[r²SCAN] fcc Cu asymmetric Σ75 grain boundary (3 4̄ 0)/(2 1̄1 10) (52.2°) with interstitial F, site ranked 9 of 62 by stability with a machine-learned interatomic potential (1 = most stable), 1.04 solute atoms/nm² (remark: not checked against measurements): segregation energy vs. lowest-energy bulk site in Cu (E_seg < 0: bound) = -0.99 eV